Computed values

TASK run on tetragonal Li2CdPbO4 (I-42m, tetragonal) finished: calculated electronic band gap = 1.89 eV
DFT-LDA run on hexagonal Cd2ZnS3 (P6_3mc, hexagonal) finished: E_form = -0.73 eV atom⁻¹
MACE-MPA-0 (machine-learned potential) run on tetragonal CaPdAl6 (P4/mmm, tetragonal), biaxial ε∥ = -1.6%, (001) plane finished: lowest Γ-point phonon frequency excluding acoustic modes (imaginary reported as negative) = 94.47 cm^-1
HSE06+BSE run on cubic Ra2YAsO6 (Fm-3m, cubic) finished: lowest direct exciton binding energy = 0.784 eV, n(589 nm) with excitonic effects = 2.095
r2SCAN meta-GGA run on WMoSiGe3 (Cm), +0.5% uniaxial strain along [100] finished: average volume per atom = 14.7 Å3/atom
LDA+U run on ceria (cerium dioxide), biaxial ε∥ = -4.5%, (110) plane finished: εs = 19.3; vs experiment: unstrained CeO2 (Fm-3m): static permittivity 21.2 (293 K, at 0.5 to 1.5 MHz)
r2SCAN meta-GGA run on tetragonal HfTaNbC3 (P4mm, tetragonal) finished: E_form = -0.86 eV atom⁻¹
PET-OMat-S (machine-learned potential) run on rhombohedral Pt2NiCuAl2 (R3m, rhombohedral) finished: elastic stiffness constant C44 = 13.98 GPa, Poisson's ratio (Voigt–Reuss–Hill average) = 0.462, vL (polycrystal) = 3.932 km s⁻¹, polycrystalline transverse sound velocity = 1.042 km s⁻¹, θD from elastic constants = 139.1 K
GGA-PBEsol run on tetragonal ordered Si0.5Ge0.5O2 (I-4, tetragonal), superlattice with 1/1 periodicity finished: average volume per atom = 15.5 Å3/atom
GGA-PBEsol run on trigonal Cd3SSe2 (P3m1, trigonal) finished: lowest Γ-point phonon frequency excluding acoustic modes (imaginary reported as negative) = 21.97 cm^-1, directionally averaged lattice thermal conductivity κL at 300 K = 5.874 W/m·K, lattice thermal conductivity κ⊥ (normal to c) at 300 K = 6.365 W/m·K, direction-averaged lattice contribution to the thermal conductivity at 300 K with every element isotopically pure = 6.007 W/m·K
HSE12s run on hexagonal LaCu2Al3 (P6/mmm, hexagonal) finished: calculated electronic band gap = 0.00 eV
r2SCAN meta-GGA run on cubic Ca6HfS8 (Fm-3m, cubic) finished: average volume per atom = 24.0 Å3/atom
HSE06 hybrid DFT run on rhombohedral RbClF6 (R-3m, rhombohedral), cell parameters taken from RbBrF6 finished: calculated electronic band gap = 4.52 eV
GGA-PBEsol run on tetragonal WNi3Ga2 (P4/mmm, tetragonal) finished: lowest Γ-point phonon frequency excluding acoustic modes (imaginary reported as negative) = 93.90 cm^-1, ab-plane electron-phonon resistivity at 300 K = 13.11 μΩ-cm, e-ph resistivity at 300 K (I ∥ c) = 18.43 μΩ-cm, electron-phonon mass enhancement parameter λ = 0.407, electron mean free path at 300 K = 7.221 nm
GGA-PBEsol run on tetragonal ordered In0.4Ga0.6As (I-4m2, tetragonal) finished: lowest Γ-point phonon frequency excluding acoustic modes (imaginary reported as negative) = 42.84 cm^-1
GGA-PBEsol run on monoclinic Sc6BiSb2S3 (C2/m, monoclinic) finished: incompressibility = 86 GPa
optB86b-vdW run on La2CoGaSb (P4/mmm) finished: density of states within about 0.2 eV of the Fermi energy = 0.506 states/eV per atom
PET-OMAD-S (machine-learned potential) run on trigonal MgCd3Hg2Se6 (P3m1, trigonal) finished: elastic stiffness constant C44 = 11.28 GPa, Poisson's ratio (Voigt–Reuss–Hill average) = 0.380, vL (polycrystal) = 3.316 km s⁻¹, polycrystalline transverse sound velocity = 1.461 km s⁻¹, θD from elastic constants = 161.6 K
Stillinger-Weber (force field) run on Cd3ZnSe4 (R3m), at 1 GPa finished: lowest Γ-point phonon frequency excluding acoustic modes (imaginary reported as negative) = 46.98 cm^-1
HSE06 hybrid DFT run on Ag2NiAl3 (P4/mmm) finished: E_form = -0.25 eV atom⁻¹
HSE06 hybrid DFT run on rhombohedral HgSc4As4Se (R3m, rhombohedral) finished: average volume per atom = 28.6 Å3/atom
PBEsol+DMFT run on orthorhombic VGa (Cmcm, orthorhombic) finished: largest paramagnetic-state d-shell local moment at long times = 0.277 Bohr magnetons, highest instantaneous on-site magnetic moment of the d electrons = 1.950 Bohr magnetons, quasiparticle mass enhancement 1/Z = 1.368
HISS run on cubic Rb2CaMgF6 (Fm-3m, cubic) finished: Poisson's ratio (Voigt–Reuss–Hill average) = 0.257, vL (polycrystal) = 5.427 km s⁻¹, polycrystalline transverse sound velocity = 3.106 km s⁻¹, θD from elastic constants = 413.4 K
MACE-MPA-0 (machine-learned potential) run on monoclinic Sb4Al4P3As5 (Cm, monoclinic) finished: E_form = -0.13 eV atom⁻¹